DFT results

compound & space group & system & method & remark & electron effective mass [electron masses] \\
\hline
WMoS4 & P-6m2 & +1.5% biaxial strain in the (0001) plane & GFN1-xTB (tight binding) & doubtful: it relaxed to a cell whose proportions differ from the given one's by over 8% & 0.80 \\
calcite calcium carbonate & - & under +2.25% shear between [1-100] and [0001] & WC & doubtful & 2.10 \\